First-principles data

Br6 Mg1 Tc1 in P-31m by r2SCAN+rVV10 -> magnetic moment per atom 0.0 μB per atom
Cr1 N3 Ra1 in P2_1/m by r²SCAN -> magnetic moment per atom 0.2 μB per atom